Crystal & Symmetry & System & Functional & Remark & Highest Γ-point phonon frequency [1/cm] \\
\hline
YNiB2 & No. 38 & +2.25% [100] uniaxial strain, lateral dimensions fixed & r2SCAN & without LO-TO splitting & 1011 \\
AlB3Sb2As2 & No. 8 & - & PBEsol & without LO-TO splitting & 620 \\
Sc2InO & No. 166 & - & PBEsol & without LO-TO splitting & 443 \\
IrBr3 & No. 12 & - & r2SCAN+rVV10 & without LO-TO splitting & 225 \\
Pb2ScNbO6 & No. 225 & same cell size and shape as Pb2AlNbO6 & r2SCAN & without LO-TO splitting & 970 \\
AgCd2GaSe4 & I-42m & - & r2SCAN & without LO-TO splitting & 236 \\
Sc2ZrGaC & No. 123 & - & r2SCAN & without LO-TO splitting & 584 \\
YTiRh2 & P4/mmm & - & PET-OMat-S (machine-learned potential) & without LO-TO splitting & 275 \\